DFT results

4H-CSi, pair made of interstitial carbon and phosphorus on the silicon site (C_i–P_Si), 4H polytype, charge 0, spin 1/2, on the hexagonal site of Si, about Cs symmetry, nucleus: C with 1 P at 1.80 Å and 3 Si at 1.88 to 1.93 Å, 2.84 Å from the atom with the most spin, mean of 2 alike by HSE06 -> ¹³C hyperfine tensor eigenvalue with the smallest absolute value 29.1 MHz, A(¹³C) principal value (second largest in magnitude) 29.4 MHz, largest-magnitude principal component of the carbon-13 HFC tensor 38.1 MHz, core-polarization contribution to the ¹³C isotropic hyperfine coupling constant -2.17 MHz